Calculated properties

Calculations on Ba2 Ca1 F6 (Immm) with DFT-r2SCAN yield a unit cell dimension a of 4.217 Å, a b of 5.993 Å, a c-axis lattice parameter of 12.50 Å, a calculated density of 4.508 g cm⁻³, an average nearest-neighbour interatomic distance of 2.462 Å and a mean Ba–neighbor distance (8 nearest neighbors) of 2.652 Å.
Calculations on Cr1 Mo3 Ru2 (R$\bar{3}$m) with DFT-r2SCAN yield a unit cell dimension a of 5.045 Å, a c-axis lattice parameter of 11.93 Å, a calculated density of 10.27 g cm⁻³, an average nearest-neighbour interatomic distance of 2.599 Å, a shortest center-to-vertex distance in the Cr coordination polyhedron of 2.465 Å and a longest Cr–neighbour distance in the first coordination sphere of 2.465 Å.